DFT results

At the rev-vdW-DF2 level, the reaction N2H4* + F* → NH2NH* + HF* on Mo(110) precovered with 7.1 F per nm² (1.12 nm² cell) (remark: this method missed its lab check on clean surfaces' barriers; the layer rearranges into a higher form than its reference, and a lower one may exist; an adsorbed state may be short-lived) shows an activation energy of the reverse reaction from the separately adsorbed products of 0.28 eV.

At the r2SCAN+rVV10//rev-vdW-DF2 level, the reaction HCl* → Cl* + H* on Si-terminated tetragonal MoSi2(112) precovered with 9.7 F per nm² (1.24 nm² cell) (remark: the same calculation in rev-vdW-DF2 missed its lab check on clean surfaces' barriers; the surface itself rearranges; the layer rearranges into a higher form than its reference, and a lower one may exist; may include a further rebuilding of the surface) shows an activation energy of the reverse reaction from the separately adsorbed products of 1.18 eV.